Computed values

Within RPBE ΔSCF on r²SCAN+rVV10 geometries, an O atom (in OH; bonded to H, and to 2 Mo of the surface) of reacted MeSO3H (split into CH3OS (on Mo), O (on Mo) and OH (on Mo)) on bare Mo(110) (coverage 0.89 per nm²) (remark: its lab check passed, but had no case like this; other products may be lower) is found to have a core-level O 1s binding energy (from the Fermi level, calibrated to one measured line) of 531.34 eV.

A Co-for-Ga substitution (Co(Ga)) in InGaZnO₄ (IGZO) (P2/m) (Ga and Zn ordered in rows, charge 0, spin 2, about Cs symmetry, nucleus: O with 1 Co at 1.98 Å and 3 In at 2.20 to 2.22 Å, 1.98 Å from the atom with the most spin) was studied in HSE06, where its net p spin on the atom (in its PAW sphere) equals 0.097 electrons.

Within HSE06 ΔSCF on r²SCAN+rVV10 geometries, an I atom (in HHfI2O; bonded to Hf; one of 2 alike) of the adsorbed product of the step O-HfI3* + H2O → O-HfI2(OH)* + HI (earlier: HfI4 binds at O-H and loses I as HI) on α-cristobalite SiO2(101) with 4.9 single silanols per nm² (coverage 0.61 per nm²) (remark: not checked against measurements; the product may have lower forms) is found to have a core-level I 3d5/2 binding-energy shift (relative to I bonded to Hf in gaseous HfI4) of -0.97 eV.

A surface O atom (bonded to 3 Hf; 2.7 Å below the surface's top heavy atom; one of 11 alike) of clean amorphous HfO₂ surface was studied in r²SCAN+rVV10 (remark: one small patch, and a learned potential made the glass), where its shortest bond length O-Hf equals 2.07 Å and its longest bond length O-Hf equals 2.13 Å.

A C atom (bonded to 2 H, O and C) of intact adsorbed SiMe3(OEt) on pristine ruthenium (0001) substrate (surface coverage 0.99 nm⁻²) was studied in r²SCAN ΔSCF on r²SCAN+rVV10 geometries (remark: its lab check passed, but had no case like this; at best metastable, as a reacted form is lower), where its core-level C 1s binding energy (from the Fermi level, calibrated to one measured line) equals 286.31 eV.

Within r²SCAN on HSE06 geometries, a substitutional Mn atom (Mn(Si)) in diamond cubic silicon (charge 0, spin 3/2, about C3v symmetry, nucleus: Mn with 4 Si at 2.42 to 2.48 Å, part of the defect and with the most spin) (remark: may be spin-contaminated) is found to have a net spin on the atom (in its Voronoi cell) of 3.866 electrons.

Cl substituting for Ti at the (131) twin boundary in C54 TiSi2 (2.74 solute atoms per nm², with a the shortest axis and c the longest) was studied in PBEsol + Landauer transport (remark: the same calculation in r2SCAN missed its lab check on pure metals' clean boundaries; the solute changed the boundary's structure; may not be converged), where its specific resistance added to the clean boundary's equals 0.22 fΩ m², its specific resistance equals 2.14 fΩ m², its mean electron reflection probability equals 57.1 % and its Landauer conductance per area equals 0.2671 ×10¹⁵ S/m².

Within RPBE + harmonic transition-state theory on rescaled r²SCAN geometries and vibrations, O interstitial migration in PtAl₂ (platinum dialuminide) (Fm3̄m) (P_H₂O = P_H₂ = 1 bar, hypothetical dilute solution with compound formation suppressed) (remark: not checked against measurements; a lower, broken-up form of the interstitial isn't counted) is found to have a log10 of the permeability in atoms/(m s) (100 °C) of 5.3, a log10 of the permeability in atoms/(m s) (400 °C) of 12.1 and a log10 of the permeability in atoms/(m s) (800 °C) of 15.4.

The reaction Al-O + NH3 → Al-NH2 + H-O of one molecule with one Al-O bond in Al₂O₃ (amorphous) (at a typical 1.77 Å bond making Al–O–Al angles of 115° and 118°, target Al bonded to 4 O, leaving O to 3 Al) was studied in r²SCAN+rVV10 (remark: not checked against measurements; a learned potential made the glass; other bonds change too; the search is unsure in glasses with a metal), where its energy of the molecule beside the bond before it reacts (relative to the free gas and the empty glass) equals 1.03 eV.

the gas-phase dissociation Zr(NCO)(OMe)3⁺ → Zr(NCO)(OMe)2 + OCH3⁺ (rearranged) was studied in ωB97M-V//ωB97X-D3(BJ) (remark: not checked against measurements), where its dissociation energy at 0 K equals 2.62 eV.

Within rev-vdW-DF2, AbC CbA-stacked bilayer HfS₂ with antiparallel layer orientation (biaxial strain of -4%, stacking sequence read from the bottom up, capital letters denote anions) (remark: not checked against measurements; sensitive to the choice of valence shells) is found to have an energy relative to AbC AcB stacking of 58.48 meV per unit cell and an interlayer spacing between the facing atomic planes of 3.441 Å.

Within RPBE//rev-vdW-DF2, the reaction Rh(acac)(CO)2* → Rh(acac)(CO)* + CO* on Rh(111) precovered with 10.2 Si per nm² (1.57 nm² cell, acac: acetylacetonate) is found to have an activation barrier from the adsorbed reactant of 0.83 eV and an energy of the transition state relative to the gas-phase reactant of -0.76 eV.

Bis(tert-butylimido)bis(dimethylamido)molybdenum adsorbed on a full inhibitor layer of 3-hexyne (bound by hexyne → C6H9* + ½ H2; 3.4 per nm²), less one molecule per cell, on clean (110) surface of tungsten (in-plane cell area 1.48 nm²) was studied in r²SCAN+rVV10 (remark: not checked against measurements), where its molecular adsorption energy (negative if bound) equals -0.94 eV.

Within LDA on rescaled PBEsol geometries, the step along [011] on the Al-ended (100) surface of NiAl (nickel monoaluminide) (Pm3̄m) (from the stepped (6 1̄ 1) surface with 12.2 Å wide terraces, unreconstructed steps one layer high, edge termination most favoured by PBEsol at the middle of the chemical potential range, with 7-coordinate Al as its most undercoordinated atom, 1 Al missing per step period compared with the crystal and its terraces) (remark: the same calculation in r2SCAN+rVV10 missed its lab check) is found to have a step formation energy per period (chemical potentials midway between the pure elements' limits) of 414 meV, a step formation energy per length (chemical potentials midway between the pure elements' limits) of 103.3 meV/Å, a step formation energy per period (Ni-rich, at pure Ni's chemical potential) of -295 meV and a step formation energy per period (Al-rich, at pure Al's chemical potential) of 1124 meV.

The reaction Si-C + NH3 → Si-NH2 + H-C of one molecule with one Si-C bond in a-SiBCN (8 at.% H, Si₂₈B₂₄N₅₄C₈H₁₀ supercell) (for one representative 1.88 Å Si–C bond, attacked Si coordinated by 3 N and 1 C, leaving C by 1 B and 3 Si, at 77°, 99° and 115° to the breaking bond) was studied in transition-state theory on r²SCAN+rVV10 (remark: not checked against measurements; the glass is a bond-switching model; other bonds change too; this glass's gap and easiest reactions may be those of defects; may be several orders of magnitude too high; the highest of 2 saddles; the H passes by way of another atom; a higher saddle may lie on the way; the search may have missed a lower form; counted from a lower form of the glass; no tunnelling or back reaction), where its log10 of the rate per bond in s⁻¹ (in equilibrium with the gas at 1 bar, 25 °C) equals -49.2.

A Zn atom (neighbours O at 1.92, 1.97 and 1.98 Å; nearest metal Zn at 2.87 Å; 1.93 Å from the defect) at an O vacancy (charge +1; the missing O was bonded to 1 In and 2 Zn; nearest metals Zn at 1.9 Å, Zn at 1.9 Å, In at 2.3 Å, Zn at 2.8 Å and Zn at 3.1 Å) in a-InGaZnO (In:Ga:Zn = 5:1:6) was studied in HSE06 on r²SCAN geometries (remark: not checked against measurements; a learned potential made the glass; it may ionize in a larger cell; the isotropic part lacks core polarization; this form is never the stable one in HSE06), where its isotropic ⁶⁷Zn hyperfine coupling equals 171 MHz, its principal ⁶⁷Zn hyperfine value (smallest in size) equals 162 MHz, its principal ⁶⁷Zn hyperfine value (middle in size) equals 165 MHz and its principal ⁶⁷Zn hyperfine value (largest in size) equals 186 MHz.

An O atom (bonded to 3 In and 1 Zn; to 2 In and 2 Zn without the defect; 2.52 Å from the defect) at an O vacancy holding one H (charge -1; as H on metal; the missing O was bonded to 3 In and 1 Zn; nearest metals In at 1.8 Å, In at 2.0 Å, Zn at 2.1 Å, In at 3.2 Å and In at 3.4 Å) in amorphous In-Zn oxide (In:Zn = 2:1) was studied in HSE06 on r²SCAN geometries (remark: such values missed their lab check; a learned potential made the glass; it may ionize in a larger cell; metals trap two of the electrons, and in HSE06 such forms are almost never as stable as charge +1; includes a lasting rearrangement of the glass), where its quadrupole coupling C_Q of ¹⁷O equals 2.95 MHz.

gaseous TeCl(OMe) (name: chloro(methoxo)tellurium) was studied in ωB97X-D3(BJ), where its Te-Cl distance equals 2.325 Å, its Te-O distance equals 1.927 Å and its Cl-Te-O angle equals 98 degrees.